First-principles data

Q: What does r2SCAN+rVV10 give for the band of the bend of OH bonded to Si (the highest in wavenumber of 3 such; one mode per cell) at the reacting site before the step O-H* + O-Hf(OH)3* → (O)2Hf(OH)2* + H2O (earlier: HfCl4 binds at O-H and loses Cl as HCl, then H2O replaces the grafted group's Cl with OH, releasing HCl (three times)) on OH-terminated amorphous SiO₂ (4.1 OH nm⁻²) (1.5 nm² cell) (remark: not checked against measurements; one small patch, and a learned potential made the glass)?
A: The infrared intensity (per cell, field normal to the surface) is 0.7 km/mol.